compound, space group, system, method, remark, result
Ba2MnO6Pb, Fm-3m, -, r2SCAN+U, the magnetic order is undecided, net spin moment 0.00 Bohr magnetons per atom
CuNi3SnTb(01-12) surface, R3m, -, "PET-MAD, on a structure that it relaxed and DFT didn't", -, carbon adatom adsorption energy Ead predicted by an ML potential on its own relaxed structure 2.47 eV; oxygen adatom adsorption energy Ead predicted by an ML potential on its own relaxed structure -0.63 eV; E_ads(C) − E_ads(O) (MLIP relaxation and energies) 3.10 eV
Cl6DyNa3, P2_1/c, "element: Na, temperature: 600, vacancies: 0", "PET-OMat corrected by r2SCAN+rVV10, by classical dynamics", an upper limit, "log₁₀ Na tracer diffusivity (or upper bound) in the defect-free crystal at 600 K from MD with a DFT-corrected potential -8.52 cm²/s; log₁₀ σ_Na (ionic, 600 K, perfect crystal, MD with DFT-corrected potential, value or upper limit) -3.97 S/cm"
Pt3Th7, P6_3mc, -, r2SCAN+rVV10, -, heat of formation -0.77 eV per atom
"OV⁰ in 3C-SiC with back C at (−0.6, −1.6, −1.4)% strain", -, -, ΔSCF r2SCAN, -, zero-phonon line 1.199 eV
Cu4BrCl3, P-43m, -, r2SCAN+rVV10, -, computed direct band gap 0.94 eV
Pd8P, I4/mmm, (211) surface, r2SCAN meta-GGA, -, surface energy per unit area 1.12 J/m²
SrAuBi, P4/nmm, -, r2SCAN+rVV10, -, computed energy gap 0.00 eV
LaMgNi, P-62m, -, r2SCAN meta-GGA, -, volumetric mass density 5.53 g/cm³; energy relative to competing phases 12 meV/atom; cohesive energy Ec 3.65 eV per atom; density of states at the Fermi energy 0.77 per eV per atom
7-micron-thick 4H-SiC at a doping level of 1e16/cm³, -, -, DFT (PBEsol), -, energy relative to the constituent binaries 0.0 meV/atom
C16 Zr2Ni, I4/mcm, "(110) surface, no spin", r2SCAN meta-GGA, -, surface energy per unit area 2.01 J/m²
NaNb2O4, Pmm2, -, r2SCAN meta-GGA, -, atomic volume 12.9 Å^3/atom
"SiO2: α-quartz with 1 F and 2 H added, in charge state −1, structure 65ead0", -, -, PBEsol, -, E − E_initial -1.65 eV
Rb3WO4F, I4/mcm, -, DD-r2SCANH with spin-orbit coupling, -, Eg^dir − Eg (DD-r2SCANH) 0.05 eV
EuF6Th, P-6m2, -, r2SCAN meta-GGA, the magnetic order is undecided, maximum local magnetic moment 6.66 μ_B; μ0M 0.72 T; modulus of the electron spin polarization P(EF) 100 %; FM stabilisation energy against the most favourable competing order 3 meV per magnetic atom
CO4Sc5, I4/m, -, r2SCAN meta-GGA, -, atomic volume 11.3 Å^3/atom